Simulation summary

Formula  Theory  Remark  Energy of the singlet relative to the quintet [kJ/mol]  Energy of the triplet relative to the quintet [kJ/mol]
gaseous Cr(CO)3  ωB97M-V//PBE0-D3(BJ)  a ground state's spin is unsure  16.8  45.1
gaseous Cr(PF3)3  ωB97M-V//PBE0-D3(BJ)  a ground state's spin is unsure  12.9  60.9